{"compound": "zinc-blende Si0.5Ge0.5", "system": "H–O complex (H_i–O_i), an ordered alloy, charge 0, spin 1/2, about Cs symmetry, nucleus: Ge with 3 Si at 2.38 to 2.39 Å and 1 O at 2.60 Å, with the most spin", "method": "HSE06 hybrid DFT", "remark": "this charge is never the stable one; the isotropic part lacks core polarization", "isotropic component of the germanium-73 hyperfine tensor [MHz]": -121, "⁷³Ge axial hyperfine parameter b (defined by A∥ = a + 2b) [MHz]": -23.1}